According to r²SCAN+rVV10, CsY(SeO3)Cl2 (P21/c) has a formation energy relative to the convex hull of 3 meV/atom, a cohesive energy of the solid of 4.66 eV atom⁻¹ and a density of 3.53 g/cc.
According to r2SCAN, ScPt3Si2 (C2/m) has an average Bader volume of Sc of 11.1 Å3, an average Bader volume of Pt of 21.3 Å3 and an average Bader volume of Si of 10.5 Å3.